First-principles data

At the hybrid DFT (HSE06) level, a Cr atom occupying an Al lattice site in alpha-aluminum(III) oxide (charge 0, spin 3/2, about C3 symmetry, nucleus: Al with 6 O at 1.84 to 1.98 Å, 3.26 Å from the atom with the most spin, mean of 3 alike) (remark: the isotropic part lacks core polarization) shows an isotropic ²⁷Al hyperfine coupling a of 2.85 MHz and an axial ²⁷Al hyperfine coupling b (A∥ = a + 2b) of 0.69 MHz.
According to PBEsol on HSE06 geometries, a pair made of an O atom occupying a N lattice site and an Al vacancy in w-aluminium nitride (charge +1, spin 3/2, about Cs symmetry, nucleus: Al with 4 N at 1.87 to 1.89 Å, 1.89 Å from the atom with the most spin, mean of 2 alike) (remark: a state with opposed spins is lower; the ground state is unsure; the isotropic part lacks core polarization) has an isotropic ²⁷Al hyperfine coupling a of -8.18 MHz and an axial ²⁷Al hyperfine coupling b (A∥ = a + 2b) of 0.26 MHz.